Formula  Symmetry  Case  Theory  Remark  Formation energy [eV per atom]
Cs₂ZrBr₅Cl  I4mm  -  HSE06  -  -1.94
Ti₇Cr  I4/mmm  -  r2SCAN  -  0.16
Ti₄Mn₃Fe  I4/mmm  I4/mmm order with 50% unlike pairs  SCAN  doubtful: it includes the strain energy of another functional's geometry  -0.20
ordered InP₀.₂Sb₀.₈  Cmmm  -  HSE06  doubtful: it includes the strain energy of another functional's geometry  0.14